Computed values

We ran HSE06 hybrid DFT on Al2Ni2TaTiSi2 [#25] (remark: doubtful: the cell and its end members may not have kept one structure) and found that its energy of mixing from TiTaNi2Al4 and TiTaNi2Si4 in the Pmm2 structure is 37.24 meV/atom.

We ran HSE06 hybrid DFT on an Al atom occupying a Sn lattice site (AlSn) in SnLa2SrO6 [#14] (on 1 of 4 sublattice sites) and found that its theoretical widest gap near the Fermi level is 2.747 eV, its theoretical gap between filled and empty levels is 0.406 eV, its net spin moment of the cell is 0.999 μB and its largest spin moment on one atom is 0.362 μB.

When a Cu atom occupying a Co lattice site (CuCo) (site 2 of 4) in cobalt aluminide [#156] (25% Cu doping) is calculated with GGA-PBEsol, the density of states within about 0.4 eV of the Fermi level is 0.855 states/eV per atom, the spin polarisation near the Fermi level is -37.53 % and the largest spin moment on one atom is 1.213 μB.

We ran r2SCAN+D3(BJ) on a Bi atom occupying a Se lattice site (BiSe) (next to 1 Ga and 2 In) in GaIn3Se2S2 [#8] (on 1 of 6 sublattice sites) and found that its net spin moment of the cell is 1 μB and its largest spin moment on one atom is 0.270 μB.